With r²SCAN+rVV10, we obtain for the band of the O-H stretch of hydrogen-bonded OH bonded to Si (one mode per cell) at the reacting site after the step O-H* + O-MoOCl3* → (O)2MoOCl2* + HCl (earlier: MoOCl4 binds at O-H and loses Cl as HCl) on amorphous SiO2 with 4.1 OH per nm² (1.5 nm² cell) (remark: such values missed their lab check in r2SCAN+rVV10; one small patch, and a learned potential made the glass; the product may have lower forms) a band position (harmonic approximation) of 3543 cm-1 and a harmonic freq. (deuterated, H → D) of 2585 cm-1.

With rev-vdW-DF2, we obtain for the band of the Mo-O stretch of O bonded to Hf and Mo (mixed with the wag of NH2 bonded to two Hf; one mode per cell) at the reacting site after the step N-H* + MoO2Cl2 → N-MoO2Cl* + HCl on aminated m-HfO2(001) carrying 3.8 μ2-NH2 and 3.8 μ2-OH per nm² (slab model with a cell area of 1.1 nm²) (remark: such values missed their lab check in r2SCAN+rVV10; the product may have lower forms) a band position (harmonic approximation) of 776 cm-1.

With rev-vdW-DF2, we obtain for the band of the symmetric Si-C stretch of CH bonded to three Si (mixed with the Si-P stretch of PH2 bonded to Si; one mode per cell) at the reacting site after the step PH3(g) → PH2* + H* (at the two atoms of one dimer (bare Si and bare C)) on pristine Si(001)(2×1) (slab model with a cell area of 2.4 nm²) (remark: the product may have lower forms; less sure, as it couples to atoms that were held) a band position (harmonic approximation) of 476 cm-1.

With r²SCAN+rVV10, we obtain for the band of the rock of CH3 bonded to Si (mixed with the rock of CH3 bonded to Mo and Si; the lower in wavenumber of 2 such; one mode per cell) at the reacting site before the step Cl* + SiMe3* → SiMe3Cl (earlier: SiMe3Cl dissociates at its bond to Cl) on bare Mo(110) (1.1 nm² cell) (remark: such values missed their lab check in r2SCAN+rVV10) a band position (harmonic approximation) of 724 cm-1 and a harmonic freq. (deuterated, H → D) of 533 cm-1.

With r²SCAN+rVV10, we obtain for a gain peak (mostly the C-H stretch of CH2 bonded to two C) in the infrared difference spectrum (after less before, reacting groups only, field normal to the surface, 20 cm-1 line width) of the step Ru(chd)(CO)3 → Ru(chd)(CO)2* + CO (chd = 1,3-cyclohexadiene) on hydroxylated α-Al2O3(0001), with 15.3 bridging OH per nm² (1.4 nm² cell) (remark: such values missed their lab check in r2SCAN+rVV10; the product may have lower forms) a band position (harmonic approximation) of 3041 cm-1.

With PBEsol, we obtain for the band of the antisymmetric Si-N stretch of NH bonded to two Si (one mode per cell) on amorphous Si3N4 with 4.3 F and 4.3 NH per nm² (1.2 nm² cell) (remark: such values missed their lab check in r2SCAN+rVV10; one small patch, and a learned potential made the glass) a band position (harmonic approximation) of 934 cm-1.

Calculations on the band of the C-H stretch of CH3 bonded to N (the 3rd highest in wavenumber of 3 such; 6 modes per cell) at the reacting site after the step O-H* + Hf(NMe2)4 → O-Hf(NMe2)3* + HNMe2 on MgO(111) covered with bridging OH at 13.1 per square nanometre (slab model with a cell area of 0.9 nm²) with rev-vdW-DF2 (remark: such values missed their lab check in r2SCAN+rVV10; the product may have lower forms) yield an intensity-weighted centroid of the harmonic frequencies of 2783 cm-1.

With r²SCAN+rVV10, we obtain for the band of the symmetric Ir-N stretch of N bonded to two C and two Ir (mixed with the torsion of CH3 bonded to N; motion of the slab's own bonds; one mode per cell) at the reacting site after the step SiMe3* → SiMe2* + Me* (earlier: SiMe3(NMe2) dissociates at its bond to NMe2) on bare Ir(111) (1.0 nm² cell) (remark: such values missed their lab check in r2SCAN+rVV10; the product may have lower forms) a band position (harmonic approximation) of 313 cm-1 and a harmonic freq. (deuterated, H → D) of 285 cm-1.

With r²SCAN+rVV10, we obtain for a gain peak (mostly the rock of CH3 bonded to C) in the infrared difference spectrum (after less before, reacting groups only, field normal to the surface, 20 cm-1 line width) of the step ZnEt2 → ZnEt* + Et* on uncovered (0001) face of ruthenium (slab model with a cell area of 1.0 nm²) (remark: such values missed their lab check in r2SCAN+rVV10; the product may have lower forms) a band position (harmonic approximation) of 1144 cm-1.

Calculations on a P dopant on a Si site neighboring a S dopant on a C site in 4H-carborundum in P6_3mc, hexagonal (4H polytype, charge +1, Cs symmetry, local vibrational mode: the 2nd highest of 3, mostly of atoms other than the defect's P, in a phonon gap) with r2SCAN (remark: its lab check passed, but had no case like this) yield a harmonic wavenumber ν̃ of 689 cm-1 and a harmonic wavenumber for ¹²C → ¹³C isotopic substitution at a site 1.81 Å from the P atom of the defect of 671 cm-1.

Calculations on the band of the bend of NH bonded to three Al (the lower in wavenumber of 2 such; one mode per cell) at the reacting site after the step O-H* + HfCl4 → O-HfCl3* + HCl on AlN(10-10) with OH and H coadsorbed one per site on all first-layer Al and N atoms respectively (slab model with a cell area of 0.9 nm²) with rev-vdW-DF2 (remark: the product may have lower forms) yield a band position (harmonic approximation) of 942 cm-1.

Calculations on a N dopant on an O site neighboring an Y dopant on a Zr site in ordered Hf0.5Zr0.5O2 in Pc, monoclinic (polar orthorhombic phase, Hf and Zr in alternate (001) planes, charge +3, at a 3-fold site of O, C1 symmetry, local vibrational mode: the highest of 2, mainly a stretch of O-N) with PBEsol at r²SCAN's lattice (remark: its lab check passed, but had no case like this) yield a harmonic wavenumber ν̃ of 1110 cm-1.

With r²SCAN+rVV10, we obtain for the band of the Ga-O stretch of O bonded to Ga and Mo (mixed with the Mo-O stretch of O bonded to Ga and Mo; one mode per cell) at the reacting site after the step O-MoO2Cl* + H2O → O-MoO2(OH)* + HCl (earlier: MoO2Cl2 binds at O-H and loses Cl as HCl) on amorphous InGaZnO4 surface with 6.9 OH groups per nm² (slab model with a cell area of 1.2 nm²) (remark: such values missed their lab check in r2SCAN+rVV10; one small patch, and a learned potential made the glass; the product may have lower forms) a band position (harmonic approximation) of 511 cm-1 and a harmonic freq. (deuterated, H → D) of 510 cm-1.